Computed values

Within r²SCAN+rVV10//rev-vdW-DF2, Cu–CH3C(CH2)CH3 bond cleavage in Cu(CH3C(CH2)CH3)*, giving Cu* and CH3C(CH2)CH3*, on Al/Cu-terminated η2-CuAl(001) (axes b < c < a) (remark: this method puts whole depositions too far uphill) is found to have a reaction energy (each species adsorbed separately) of 0.20 eV.
the reaction BH3* + Cl* → BH2* + HCl* on Ru(0001) precovered with 5.9 Cl per nm² (1.02 nm² cell) was studied in rev-vdW-DF2 (remark: not checked against measurements), where its reaction energy (each species adsorbed separately) equals 0.72 eV.